First-principles data

Cd4ZnTe5 (Cm), neutral Te vacancy (site 1 of 5), 30-atom cell, from the pure elements; PET-OMAD-S (machine-learned potential); defect formation energy 2.53 eV
tetragonal ordered Ga0.5Al0.5Sb (No. 122); DFT (PBEsol); volume 28.9 Å³/atom
tetragonal Co3Fe4Ni9 (No. 115); PBEsol+SOC; density of states within about 0.4 eV of the Fermi level 0.854 states/eV per atom; largest spin moment on one atom 2.850 μB; largest orbital moment on one atom, in size 0.070 μB
tetragonal BaMnP2Ru (No. 119), (100) slab, film thickness 3.9 Å; DFT (PBEsol); work function 4.19 eV
Ti4MnSe8 (R-3m), Pb substituting for Ti (site 2 of 2), 1 in 16; r2SCAN meta-GGA; lattice constant a 7.285 Å; lattice constant c 19.11 Å; mean distance from the doped site to its 6 nearest neighbours 2.869 Å; change in volume per atom 2.658 %
orthorhombic As3Fe2Ti2Zr2 (No. 38); r2SCAN meta-GGA; density of states within about 0.4 eV of the Fermi level 0.833 states/eV per atom; shear modulus (Hill average) 76.21 GPa; Young's modulus (Hill average) 199.3 GPa; Poisson's ratio (Hill average) 0.308; longitudinal speed of sound in a polycrystal 6.091 km/s; transverse speed of sound in a polycrystal 3.209 km/s
cubic As3Mg4 (No. 220); DFT (PBEsol); density of states within about 0.4 eV of the Fermi level 0.496 states/eV per atom
tetragonal Cl4Cs2I2Sn (No. 139); PET-OMAD-S (machine-learned potential); elastic constant C44 6.75 GPa; highest zone-centre vibration of the computed cell 276.6 cm⁻¹; Poisson's ratio (Hill average) 0.264; longitudinal speed of sound in a polycrystal 2.071 km/s; transverse speed of sound in a polycrystal 1.173 km/s; elastic Debye temperature 118.8 K
monoclinic AsSn3Te2 (No. 12), (001) slab, film thickness 19.7 Å; WC; density of states within about 0.2 eV of the Fermi level 0.436 states/eV per atom
tetragonal Mg4RbSb3 (No. 123), neutral rubidium interstitial, 32-atom host supercell, chemical potentials taken from the elemental phases; r2SCAN meta-GGA; defect formation energy 1.17 eV
tetragonal Si10TiW4 (No. 139); rVV10+SOC; density of states within about 0.4 eV of the Fermi level 0.218 states/eV per atom
rhombohedral O3Sn2 (No. 148); DFT-LDA (remark: doubtful); mean electron mass 1.00 m_e